- single Cl-for-O substitution in an amorphous oxide with cation composition In:Ga:Zn = 4:2:3: DD-PBE0 (remark: a learned potential made the glass; not checked against measurements; some of the neutral vacancies are shallow in r2SCAN, and may ionise in a larger cell) standard deviation over sites of the Fermi level, counted upwards from the conduction band minimum, at which the ion takes two electrons and parts into a neutral O vacancy and a distant ion (charge +1) 0.16 eV
- cubic GaAl3P4 (P-43m, No. 215), Sr-on-Al substitution (Sr_Al), ordered alloy: HSE06 hybrid DFT (remark: not checked against measurements) zero-phonon energy for electron capture at a centre of charge 0 1.63 eV, lattice relaxation energy for electron capture by the 0 charge state 0.25 eV, avg. phonon energy (e⁻ capture at q = 0) 33 meV, classical energy barrier to non-radiative electron capture by the defect in charge state 0 1.93 eV, PL peak position for radiative electron capture by the 0 charge state 1.38 eV, luminescence band width at 300 K for capture of an electron by the defect with charge 0 0.28 eV
- single Ni adatom at a type-A step edge (square microfacet) of Cu(111): r2SCAN+rVV10 energy at the lower step edge relative to the terrace -0.763 eV
- surface reaction Al(CH3CH(CH2)CH3)2Cl(ads) → Al(CH3CH(CH2)CH3)Cl(ads) + CH3CH(CH2)CH3(ads) on NiAl(100) with Al termination: rev-vdW-DF2 transition-state Al–C bond length for the bond being broken 2.44 Å, magnitude of the TS imaginary frequency with the slab atoms held fixed 102 cm-1, net QTAIM charge on the adsorbate in the transition state -1.14 e, ZPE difference between transition state and initial state 0.04 eV
- interstitial H near the interfaces of the ZrO2/SiO2/Si(001) structure, in amorphous ZrO2, 1.4 Å away from interface 3, the second interface between SiO2 and ZrO2, in charge state +1 bonded to 1 O, in charge state -1 to 2 Zr: HSE06 hybrid DFT (remark: one site in one model; shallow levels aren't counted) ground-state charge state in the p-type limit (E_F at the Si VBM) 1 e, equilibrium charge state at E_F = E_C in Si -1 e
- β-silicon nitride (P6_3/m, No. 176), Ti-on-Si substitution paired with a Mg-on-Si substitution (Ti_Si–Mg_Si), μ_tot(q = +1) = 1 μB, μ_tot(q = 0) = 0 μB: r2SCAN + one-dimensional multiphonon theory with HSE06 coupling (remark: the spin is unsure; one charge would lose its carrier to a band; depends on the cell's size; such values missed their lab check badly, and real capture can be far faster) hole capture cross-section σ_p at 300 K via direct multiphonon emission, defect charge q = 0 before capture 6.2e-17 cm²
- Mg in place of one Mo atom 1.7 Å below the Si-terminated hexagonal MoSi2(10-11) surface, Mg relaxes off the site: BEEF-vdW on rescaled rev-vdW-DF2 geometries (remark: the same calculation in rev-vdW-DF2 missed its lab check on pure metals) substitution energy of Mg for Mo relative to bulk Mg and bulk Mo 1.57 eV, segregation energy E_seg with respect to the same type of site at a depth of 4.6 Å (negative if this site is favoured) -1.17 eV
- aqueous-phase hydrolysis of the Si-O linkage by water in the Si(OSiH3)F2-OSiH3 cluster representing SiO2, 2 additional explicit water molecules, pure water, associative mechanism: LC-ωPBE-D3(BJ)/SMD//B3LYP-D4 (remark: this method missed its lab check; the change with temperature is unreliable) per-bond log10 TST rate (rate in s⁻¹) in water alone at T = 80 °C 2.4, per-bond log10 TST rate (rate in s⁻¹) in water alone at T = 160 °C 2.5